Computed values

crystal, system, theory, result
MoCl(H2O)5²⁺ (aq), "octahedral, quartet", B3LYP-D4/C-PCM with 12 explicit outer waters, mean bond length from Mo to Cl 2.425 Å; mean bond length from Mo to water 2.155 Å; number of hydrogen bonds donated to the outer waters 10; number of hydrogen bonds accepted from the outer waters 2
[MoCl(OH)2(H2O)3](aq), "octahedral, quartet", B3LYP-D4/C-PCM with 12 explicit outer waters, mean bond length from Mo to Cl 2.467 Å; mean bond length from Mo to hydroxide 2.067 Å; mean bond length from Mo to water 2.214 Å; number of hydrogen bonds donated to the outer waters 7; number of hydrogen bonds accepted from the outer waters 6
[MoO2Cl2(OH)(H2O)]- (solvent: water), "octahedral, singlet", B3LYP-D4/C-PCM with 12 explicit outer waters, mean bond length from Mo to Cl 2.579 Å; mean bond length from Mo to oxo 1.714 Å; mean bond length from Mo to hydroxide 1.857 Å; mean bond length from Mo to water 2.339 Å; number of hydrogen bonds donated to the outer waters 3; number of hydrogen bonds accepted from the outer waters 8